First-principles data

Q: What does PET-MAD-S 1.6 (machine-learned potential) give for Ru7Al [Fm-3m]?
A: The formation energy from the elements is 0.05 eV atom⁻¹.

Q: What does revTPSS give for Ba2CN2F2 [P-3m1]?
A: The formation energy from the elements is -2.15 eV atom⁻¹.

Task: estimate the r2SCAN result for SrPbCu4O4 [I-4m2].
Answer: formation energy from the elements -1.12 eV atom⁻¹

Task: estimate the HSE06 result for α-AuTi3 [Pm-3m].
Answer: formation energy from the elements -0.19 eV atom⁻¹